OH-terminated m-ZrO2(001) (7.5 bridging OH nm⁻²), surface Zr atom (bonded to 6 O, and to N of the adsorbate; 1.0 Å below the adsorbate-free surface's top heavy atom) beside the adsorbed product of the step O-H* + Zr(NEtMe)4 → O-Zr(NEtMe)3* + HNEtMe, coverage 0.93 per nm²
functional: HSE06 ΔSCF on r2SCAN+rVV10 geometries
remark: its lab check passed, but had no case like this; the product may have lower forms; less sure for a transition metal in a compound
binding energy offset of the zirconium 3d5/2 photoemission peak from the substrate's own peak: -0.05 eV